| Crystal | System | Functional | Remark | Energy change on moving the solute from a substitutional site in bulk W to the most stable segregation site [eV] |
|---|---|---|---|---|
| Cl at the Σ11 symmetric tilt grain boundary of bcc W with boundary plane (113) and tilt axis [1-10] | areal solute density 1/1.00 nm⁻² | RPBE | the same calculation in r2SCAN missed its lab check | -2.80 |